Cs7TaAs4 (space group No. 31) / r2SCAN+rVV10 / mean atomic volume 39.7 Å³ per atom
La2Pd4InSn (space group P-3m1) / r2SCAN meta-GGA / La 5d orbital occupancy per atom 2.0 / occupied La 5d band center relative to the Fermi level -2.49 eV / La 4f orbital occupancy per atom 0.2 / occupied La 4f band center relative to the Fermi level -2.32 eV / Pd 4d orbital occupancy per atom 9.3 / occupied Pd 4d band center relative to the Fermi level -3.16 eV